Relaxed structures from a DFT study of the reaction O-H* + SiH3Me → O-SiH2Me* + H2 (first ligand exchange) on α-cristobalite SiO2(101) with 4.9 single silanols per nm²

They can include metastable forms, forms that only their symmetry keeps from distorting, and reference structures, such as a clean host or a free molecule. Many lattices were held, and may come from another functional. Learned potentials proposed many of the starting structures, and made any amorphous part.

A slab (1 C, 20 H, 64 O and 33 Si atoms), relaxed in r2SCAN+rVV10 with the first 40 atoms held:
118
Lattice="12.8567 0 0 -2.0524 12.6918 0 0 0 25" pbc="T T F"
H 7.08 2.814 6
H 3.353 5.987 6
H -0.375 9.16 6
H 8.755 12.333 6
H 1.73 0.184 6.474
H 10.859 3.357 6.474
H 7.132 6.53 6.474
H 3.405 9.703 6.474
O 5.86 1.102 7.332
O 2.133 4.275 7.332
O 11.262 7.448 7.332
O 7.535 10.621 7.332
Si 6.589 2.542 7.355
Si 2.862 5.715 7.355
Si -0.866 8.888 7.355
Si 8.264 12.061 7.355
Si 2.254 0.294 7.843
O 9.266 0.518 7.774
Si 11.383 3.467 7.843
O 5.539 3.691 7.774
Si 7.656 6.64 7.843
O 1.812 6.864 7.774
Si 3.929 9.813 7.843
O 10.942 10.037 7.774
O 0 2.816 7.898
O 9.129 5.989 7.898
O 5.402 9.162 7.898
O 1.675 12.335 7.898
Si 5.232 0.017 8.345
O 2.383 1.84 8.29
Si 1.505 3.19 8.345
O 11.512 5.013 8.29
Si 10.634 6.363 8.345
O 7.785 8.186 8.29
Si 6.907 9.536 8.345
O 4.058 11.358 8.29
O 7.806 2.577 8.414
O 4.078 5.75 8.414
O 0.351 8.923 8.414
O 9.48 12.096 8.414
Si 10.775 11.238 8.849
Si 9.108 1.72 8.853
O 10.41 2.677 8.865
Si 5.379 4.894 8.854
O 6.682 5.849 8.866
Si 1.65 8.066 8.853
O 2.953 9.02 8.868
O -0.773 12.187 8.869
O 5.253 0.626 9.843
O 1.532 3.828 9.826
O 10.673 7.013 9.818
O 6.925 10.178 9.824
O 10.523 10.662 10.336
O 8.934 1.152 10.354
O 5.195 4.328 10.357
O 1.448 7.492 10.352
O 0.124 2.116 11.235
O 9.218 5.326 11.201
O 5.471 8.511 11.233
Si 4.615 0.387 11.306
Si 0.873 3.552 11.267
Si 9.995 6.746 11.251
Si 6.262 9.926 11.27
O 1.749 11.676 11.294
O 3.61 1.609 11.642
O -0.168 4.74 11.612
O 8.966 7.94 11.589
O 5.251 11.133 11.623
Si 9.416 1.365 11.888
Si 5.68 4.541 11.89
Si 1.925 7.677 11.889
Si 11.041 10.826 11.858
O -0.347 10.172 11.99
O 10.888 0.749 12.135
O 7.153 3.932 12.133
O 3.403 7.075 12.113
O 9.538 2.932 12.266
O 5.789 6.105 12.276
O 2.023 9.235 12.31
O -1.664 12.38 12.277
O 5.772 0.389 12.434
Si 12.442 1.088 12.378
O 2.036 3.592 12.392
Si 8.702 4.307 12.361
O 11.154 6.756 12.382
Si 4.941 7.477 12.371
O 7.431 9.927 12.389
Si 1.165 10.605 12.358
Si -0.394 5.878 12.743
Si 8.738 9.05 12.749
O 8.358 0.601 12.831
Si 3.368 2.753 12.764
O 4.635 3.753 12.842
O 0.885 6.866 12.832
O 10.018 10.041 12.839
Si 5.07 12.25 12.792
O -0.173 1.775 13.837
O 8.931 5.03 13.808
O 5.112 8.177 13.833
O 1.269 11.267 13.826
H 0.737 1.74 14.169
O 3.004 2.085 14.205
H 9.836 4.982 14.153
O -0.759 5.178 14.169
H 8.681 7.389 14.247
H 6.013 8.212 14.185
O 8.406 8.311 14.159
O 4.95 11.563 14.249
H -0.377 4.311 14.349
H 4.738 10.623 14.29
H 3.565 1.374 14.531
H -0.02 8.608 14.92
H -1.19 9.906 15.208
Si 1.139 10.729 15.385
C -0.232 9.491 15.532
H 2.436 10.133 15.789
H 0.887 11.94 16.205
H -0.34 9.157 16.569

A slab (1 C, 20 H, 64 O and 33 Si atoms), relaxed in r2SCAN+rVV10 with the first 40 atoms held:
118
Lattice="12.8567 0 0 -2.0524 12.6918 0 0 0 25" pbc="T T F"
H 7.08 2.814 6
H 3.353 5.987 6
H -0.375 9.16 6
H 8.755 12.333 6
H 1.73 0.184 6.474
H 10.859 3.357 6.474
H 7.132 6.53 6.474
H 3.405 9.703 6.474
O 5.86 1.102 7.332
O 2.133 4.275 7.332
O 11.262 7.448 7.332
O 7.535 10.621 7.332
Si 6.589 2.542 7.355
Si 2.862 5.715 7.355
Si -0.866 8.888 7.355
Si 8.264 12.061 7.355
Si 2.254 0.294 7.843
O 9.266 0.518 7.774
Si 11.383 3.467 7.843
O 5.539 3.691 7.774
Si 7.656 6.64 7.843
O 1.812 6.864 7.774
Si 3.929 9.813 7.843
O 10.942 10.037 7.774
O 0 2.816 7.898
O 9.129 5.989 7.898
O 5.402 9.162 7.898
O 1.675 12.335 7.898
Si 5.232 0.017 8.345
O 2.383 1.84 8.29
Si 1.505 3.19 8.345
O 11.512 5.013 8.29
Si 10.634 6.363 8.345
O 7.785 8.186 8.29
Si 6.907 9.536 8.345
O 4.058 11.358 8.29
O 7.806 2.577 8.414
O 4.078 5.75 8.414
O 0.351 8.923 8.414
O 9.48 12.096 8.414
Si 9.109 1.721 8.849
Si 5.38 4.893 8.849
O 10.41 2.677 8.865
O 6.68 5.85 8.865
Si 1.65 8.065 8.856
O 2.953 9.022 8.867
Si 10.774 11.237 8.851
O -0.772 12.186 8.869
O 5.243 0.622 9.847
O 1.541 3.827 9.827
O 10.677 7.023 9.813
O 6.912 10.174 9.829
O 5.204 4.293 10.338
O 10.518 10.662 10.336
O 8.934 1.155 10.351
O 1.46 7.488 10.354
O 0.129 2.125 11.236
O 9.208 5.353 11.191
Si 9.998 6.766 11.246
Si 4.606 0.41 11.313
Si 0.879 3.56 11.268
O 5.441 8.568 11.292
Si 6.265 9.96 11.29
O 1.762 11.692 11.36
O 3.609 1.638 11.647
O -0.16 4.75 11.605
O 8.974 7.963 11.586
O 5.292 11.201 11.639
Si 9.442 1.394 11.87
Si 5.704 4.548 11.858
Si 1.936 7.68 11.893
Si 11.05 10.824 11.855
O -0.344 10.158 11.963
O 10.898 0.749 12.114
O 7.171 3.926 12.123
O 3.409 7.064 12.122
O 9.579 2.962 12.232
O 5.821 6.121 12.179
Si 8.716 4.322 12.346
O 2.035 9.241 12.297
O -1.647 12.383 12.258
O 5.77 0.437 12.443
Si 12.453 1.083 12.368
O 2.034 3.592 12.403
O 11.155 6.761 12.377
Si 4.948 7.468 12.384
O 7.444 9.954 12.396
Si 1.151 10.592 12.386
Si -0.39 5.888 12.739
O 8.377 0.666 12.838
Si 3.388 2.791 12.767
O 4.655 3.791 12.832
O 0.889 6.871 12.83
Si 8.747 9.068 12.751
O 10.027 10.054 12.844
Si 5.087 12.324 12.784
O -0.181 1.763 13.834
O 8.943 5.027 13.801
O 5.132 8.04 13.889
O 1.094 11.166 13.9
H 9.852 4.99 14.137
H 0.697 1.651 14.222
O 3.088 2.143 14.232
O -0.762 5.174 14.158
H 8.691 7.405 14.249
H 6.038 8.213 14.179
O 8.406 8.323 14.157
O 4.928 11.629 14.225
H 1.755 11.785 14.226
H -0.372 4.309 14.331
H 3.831 1.818 14.749
H 2.951 12.623 15.441
H 2.927 9.608 15.489
Si 4.144 11.732 15.657
C 3.59 10.069 16.226
H 4.444 9.403 16.368
H 5.013 12.414 16.643
H 3.051 10.149 17.175
